formula & system & method & remark & negative base-10 logarithm of the acid dissociation constant at 25 °C & standard-state reaction Gibbs free energy (25 °C) [kJ mol⁻¹] \\
\hline
H⁺ release from C$_3$H$_7$NO$_3$ forming C$_3$H$_6$NO$_3$⁻ in aqueous medium & ligand, in any protonation state: L-serinate & ωB97M-V/SMD//B3LYP-D4 with 12 explicit outer waters & the method's mean absolute error on like measurements is 1.1 log units & 8.9 & 50.9 \\